DFT results

GGA-PBEsol gives Ir2PtNiSi4 (space group Pm, monoclinic) (-3% (100) biaxial strain) a density of states within about 0.2 eV of the Fermi level of 0.267 states/eV per atom, an energy relative to the unstrained cell of 30.37 meV/atom and a mean in-plane stress, positive in tension of -11.65 GPa.
GGA-PBEsol predicts that HfTiGe2 (space group Cmmm, orthorhombic) ((100) in-plane biaxial strain of +2.25%, no out-of-plane cell relaxation) has a density of states within about 0.2 eV of the Fermi level of 0.500 states/eV per atom and a mean in-plane stress, positive in tension of 5.345 GPa.